Task: estimate the HSE06 on r2SCAN geometries result for a Zn atom (bonded to 4 O; 3.43 Å from the defect) (the lower in coupling of 2 such) at an O vacancy holding two H (charge 0; as two H on metals; the missing O was bonded to 3 In; nearest metals In at 2.0 Å, In at 2.3 Å, In at 2.8 Å, Zn at 3.5 Å and Zn at 3.6 Å) in amorphous In-Zn oxide (In:Zn = 1:5) (remark: such values missed their lab check; a learned potential made the glass).
Answer: quadrupole coupling C_Q of ⁶⁷Zn 30.3 MHz

Q: What does r2SCAN give for a Zn atom (bonded to 5 O; 3.56 Å from the defect) at an O vacancy (charge 0; the missing O was bonded to 2 Ga and 2 Zn; nearest metals Ga at 1.5 Å, Ga at 1.7 Å, Zn at 2.5 Å, Zn at 2.6 Å and Ga at 3.3 Å) in amorphous Ga-Zn oxide (Ga:Zn = 5:1) (remark: such values missed their lab check; a learned potential made the glass)?
A: The quadrupole coupling C_Q of ⁶⁷Zn is 23.3 MHz and the field-gradient asymmetry η is 0.77.

Q: What does HSE06 on r2SCAN geometries give for a Zn atom (neighbours O at 1.89, 1.91, 1.96 and 2.13 Å; nearest metal Zn at 2.74 Å; 2.26 Å from the defect) at interstitial H (charge +1; as a hydroxyl; nearest metals Zn at 2.2 Å, Zn at 2.3 Å, Zn at 2.4 Å, In at 2.8 Å and In at 2.9 Å) in a-InGaZnO (In:Ga:Zn = 5:1:6) (remark: such values missed their lab check; a learned potential made the glass)?
A: The quadrupole coupling C_Q of ⁶⁷Zn is 28.5 MHz and the field-gradient asymmetry η is 0.75.

Q: What does r2SCAN give for a Zn atom (bonded to 4 O; 2.87 Å from the defect) at an O vacancy (charge +2; the missing O was bonded to 4 Zn; nearest metals Zn at 2.1 Å, Zn at 2.4 Å, Zn at 2.5 Å, Zn at 2.9 Å and Ga at 3.0 Å) in Ga-Zn-O in the amorphous phase (Ga:Zn at. ratio 1:2) (remark: such values missed their lab check; a learned potential made the glass; includes a lasting rearrangement of the glass)?
A: The quadrupole coupling C_Q of ⁶⁷Zn is 21.0 MHz and the field-gradient asymmetry η is 0.40.

Task: estimate the LAK on r2SCAN geometries result for a Zn atom (neighbours O at 1.94, 2.06 and 2.08 Å; H at 1.63 Å; nearest metal In at 3.13 Å; 1.63 Å from the defect) at interstitial H (charge -1; as H on metal; nearest metals Zn at 1.6 Å, In at 1.9 Å, In at 2.4 Å, In at 3.1 Å and In at 3.2 Å) in amorphous In-Ga-Zn oxide (In:Ga:Zn = 4:2:3) (remark: such values missed their lab check; a learned potential made the glass; usually not the lowest form at this charge; includes a lasting rearrangement of the glass).
Answer: quadrupole coupling C_Q of ⁶⁷Zn -19.6 MHz and field-gradient asymmetry η 0.49

Q: What does HSE06 on r2SCAN geometries give for a Zn atom (bonded to 3 O; to 4 O without the defect; 1.81 Å from the defect) at an O vacancy (charge 0; the missing O was bonded to 1 In and 3 Zn; nearest metals Zn at 1.6 Å, Zn at 1.8 Å, In at 1.9 Å, Zn at 3.1 Å and Zn at 3.2 Å) in In-Zn-O in the amorphous phase (In:Zn at. ratio 1:3) (remark: such values missed their lab check; a learned potential made the glass; it may ionize in a larger cell)?
A: The quadrupole coupling C_Q of ⁶⁷Zn is -18.5 MHz.

Q: What does LAK on r2SCAN geometries give for a Zn atom (bonded to 4 O; to 5 O without the defect; 3.52 Å from the defect) at an O vacancy holding two H (charge 0; as two H on metals; the missing O was bonded to 3 In and 1 Zn; nearest metals Zn at 1.9 Å, In at 2.1 Å, In at 2.2 Å, In at 2.7 Å and Zn at 3.2 Å) in amorphous In-Zn oxide (In:Zn = 1:1) (remark: such values missed their lab check; a learned potential made the glass; the sign means little, as η is near 1)?
A: The quadrupole coupling C_Q of ⁶⁷Zn is 19.5 MHz.

Q: What does LAK on r2SCAN geometries give for a Zn atom (bonded to 4 O; 2.69 Å from the defect) at an O vacancy (charge 0; the missing O was bonded to 2 In and 1 Zn; nearest metals Zn at 1.7 Å, In at 1.8 Å, In at 2.2 Å, Zn at 2.7 Å and Zn at 3.1 Å) in InGaZnO₄ (amorphous) (remark: such values missed their lab check; a learned potential made the glass)?
A: The quadrupole coupling C_Q of ⁶⁷Zn is 24.9 MHz.

Task: estimate the HSE06 on r2SCAN geometries result for a Zn atom (bonded to 4 O at 1.92 to 2.13 Å) in In-Zn-O in the amorphous phase (In:Zn at. ratio 1:2) (defect-free, quenched sample 2) (remark: such values missed their lab check; a learned potential made the glass).
Answer: quadrupole coupling C_Q of ⁶⁷Zn 41.1 MHz

Q: What does HSE06 on r2SCAN geometries give for a Zn atom (bonded to 4 O at 1.87 to 2.06 Å) in amorphous In-Ga-Zn oxide (In:Ga:Zn = 1:3:2) (defect-free, quenched sample 3) (remark: such values missed their lab check; a learned potential made the glass)?
A: The quadrupole coupling C_Q of ⁶⁷Zn is 27.0 MHz.

Task: estimate the r2SCAN result for a Zn atom (bonded to 4 O; to 5 O without the defect; 3.87 Å from the defect) at an O vacancy (charge 0; the missing O was bonded to 1 In, 1 Ga and 1 Zn; nearest metals Zn at 1.5 Å, Ga at 1.7 Å, In at 2.1 Å, Ga at 2.9 Å and Zn at 3.5 Å) in amorphous In-Ga-Zn oxide (In:Ga:Zn = 2:1:1) (remark: such values missed their lab check; a learned potential made the glass).
Answer: quadrupole coupling C_Q of ⁶⁷Zn -22.9 MHz and field-gradient asymmetry η 0.34

Q: What does LAK on r2SCAN geometries give for a Zn atom (bonded to 4 O; 3.09 Å from the defect) at interstitial H (charge +1; as a hydroxyl; nearest metals Zn at 2.4 Å, Ga at 2.4 Å, Ga at 2.5 Å, Ga at 2.5 Å and Zn at 2.6 Å) in a-InGaZnO (In:Ga:Zn = 1:3:6) (remark: such values missed their lab check; a learned potential made the glass; includes a lasting rearrangement of the glass)?
A: The quadrupole coupling C_Q of ⁶⁷Zn is -17.5 MHz.

Task: estimate the r2SCAN result for a Zn atom (bonded to 4 O at 1.88 to 2.08 Å) in Ga-Zn-O in the amorphous phase (Ga:Zn at. ratio 1:1) (defect-free, quenched sample 1) (remark: such values missed their lab check; a learned potential made the glass).
Answer: quadrupole coupling C_Q of ⁶⁷Zn 37.4 MHz and field-gradient asymmetry η 0.55

Task: estimate the LAK on r2SCAN geometries result for a Zn atom (bonded to 5 O; 3.76 Å from the defect) at an O vacancy holding one H (charge +1; as H on metal; the missing O was bonded to 2 Ga and 1 Zn; nearest metals Zn at 1.9 Å, Ga at 1.9 Å, Ga at 1.9 Å, Ga at 3.2 Å and Ga at 3.4 Å) in a-InGaZnO (In:Ga:Zn = 1:1:4) (remark: such values missed their lab check; a learned potential made the glass).
Answer: quadrupole coupling C_Q of ⁶⁷Zn 15.2 MHz

Q: What does LAK on r2SCAN geometries give for a Zn atom (bonded to 5 O; 3.89 Å from the defect) at interstitial H (charge -1; as H on metal; nearest metals In at 1.9 Å, In at 2.0 Å, In at 2.7 Å, In at 2.9 Å and In at 3.4 Å) in amorphous In-Zn oxide (In:Zn = 5:1) (remark: such values missed their lab check; a learned potential made the glass; usually not the lowest form at this charge; includes a lasting rearrangement of the glass)?
A: The quadrupole coupling C_Q of ⁶⁷Zn is -15.4 MHz.

Q: What does r2SCAN give for a Zn atom (bonded to 4 O; 3.08 Å from the defect) at an O vacancy (charge 0; the missing O was bonded to 1 In and 3 Zn; nearest metals Zn at 1.5 Å, Zn at 1.6 Å, In at 2.0 Å, Zn at 3.1 Å and Ga at 3.6 Å) in a-InGaZnO (In:Ga:Zn = 2:1:2) (remark: such values missed their lab check; a learned potential made the glass)?
A: The quadrupole coupling C_Q of ⁶⁷Zn is 29.7 MHz and the field-gradient asymmetry η is 0.79.